Calculated properties

* SnHg4SeTe4 (Imm2): DFT (PBEsol) (remark: doubtful: the gap is so narrow that the bands may be crossed or inverted) theoretical E_gap 0.14 eV
* ordered CaZr₀.₅Ti₀.₅O₃ (P4/mmm, No. 123): evGW0@PBEsol theoretical direct band gap 4.490 eV, median energy of optical excitations 9.588 eV
* HgSe (I4̄3m, No. 217): DFT (PBEsol) reflectivity R(λ = 589 nm) 31.91 %, refractive index n (λ = 589 nm) 3.273, refractive index n (λ = 193 nm) 1.508, extinction coefficient k at 193 nm 1.942 [measured: HgSe (F-43m): refractive index 3.46 (at 589 nm)]
* CoPdZn₆ (P4/mmm, No. 123): WC N(E) within ~0.2 eV of EF 0.509 states/eV per atom
* Ni₄TaV₃ (Pmm2, No. 25): DFT (PBEsol) enthalpy of formation -0.18 eV per atom
* AgNa₂P (Cmcm, No. 63): DFT-LDA electron effective mass m* 0.24 mₑ
* InO₃Sn (P3̄1m, No. 162), -1.6% biaxial strain in the (0001) plane: HSE12 theoretical E_gap 2.73 eV
* O₂V(R), +1.2% shear strain between [110] and [001]: SevenNet-0 (machine-learned potential) energy difference ΔE with respect to the unstrained lattice 1.228 meV atom⁻¹, shear stress component 0.115 GPa
* ordered MgW₀.₅Mo₀.₅N₂ (P6̄m2, No. 187): SevenNet-0 (machine-learned potential) average volume per atom 9.9 A^3/atom
* InRu₂Y₃ (P4/mmm, No. 123), +2% uniaxial strain along [100]: DFT (PBEsol) average volume per atom 21.3 A^3/atom
* SeTe₂ (R3m, No. 160): PET-OMat-S+D3(BJ) (machine-learned potential) average volume per atom 29.4 A^3/atom
* AgAlO₅Sc₂ (P3m1, No. 156): r2SCAN+rVV10 reflectivity R(λ = 589 nm) 15.72 %, refractive index n (λ = 589 nm) 2.193, extinction coefficient k at 589 nm 0.461, refractive index n (λ = 193 nm) 2.529, extinction coefficient k at 193 nm 0.827
* C₆H₇BrO₃ (P1, No. 1): HLE17 theoretical E_gap 5.33 eV
* La2PtAs2 (P63/mmc), +3% biaxial strain in the (0001) plane: PET-OMAD-S (machine-learned potential) average volume per atom 25.0 A^3/atom
* Nb₂PtS₁₀Sn₂ (P3̄m1, No. 164): r2SCAN+D3(BJ) enthalpy of formation -0.82 eV per atom
* ordered TaW₀.₅Mo₂.₅ (I4/mmm, No. 139): PET-MAD-S 1.6 (machine-learned potential) lowest zone-center optical phonon frequency (negative if imaginary) 107.0 cm-1
* Fe2Pd8Ga (C2/m): BEEF-vdW net magnetic moment μ 0.71 μB/atom
* Co2B (I4/mcm), at 7.5 GPa: PBEsol+DMFT max. long-lived d moment (PM state) 0.435 μB, highest instantaneous on-site magnetic moment of the d electrons 1.482 μB, mass enhancement m*/m 1.736
* Cs2NbVS4 (P-6m2): DFT-LDA theoretical E_gap 0.00 eV
* Sr5BiPO2 (Cm): MACE-MPA-0 (machine-learned potential) bulk modulus 38 GPa
* AgAl₃Cu₃ (R3m, No. 160): SOGGA theoretical E_gap 0.00 eV
* BaTi2O5 (C2/m): SG4 theoretical direct band gap 2.395 eV
* Ge₄Pd (Ccce, No. 68): DFT-LDA (remark: doubtful) N(E) within ~0.2 eV of EF 0.324 states/eV per atom
* CsHS (P2₁/m, No. 11), on the lattice of CsHSe: SCAN electron effective mass m* 0.41 mₑ